Calculated properties

Crystal  Theory  H-I distance (reacting bond in the second reactant) [Å]  H-I Mayer bond order (reacting bond in the second reactant)
the gas-phase protolysis MnCp2 + HI → MnCpI + CpH  ωB97X-D3(BJ)  1.61  0.99